Crystal; Space group; Case; Method; Remark; Isotropic ²⁷Al hyperfine coupling a [MHz]; Axial ²⁷Al hyperfine coupling b (A∥ = a + 2b) [MHz]
wurtzite AlN; No. 186; boron–nitrogen defect pair (B_{Al}–N_{i}), charge +2, spin 1/2, about Cs symmetry, nucleus: Al with 4 N at 1.85 to 1.90 Å, 2.6 Å from the atom with the most spin; r2SCAN on HSE06 geometries; the isotropic part lacks core polarization; -3.75; 0.58